DFT results

short-circuited TiN(111)/Hf0.5Zr0.5O2(001)/TiN(111) capacitor with a polar Pca2_1 film and N-terminated electrodes, 8 cation planes thick, ordered alloy, rock-salt TiN strained to fit the film, abrupt single-domain model, polarization counted from cubic fluorite, with 1/2 O added and 1/2 H added for each outermost cation at its top interface, polarized away from the top interface by PBEsol on r2SCAN+rVV10 geometries (remark: not checked against measurements; an electrode reconstructed; an electrode reconstructed in the reference capacitor; includes any change in the interface's reconstruction) => interfacial OH formation energy relative to the stoichiometric interface, with O2 and H2 at 0 K and no corrections -3.48 eV per OH added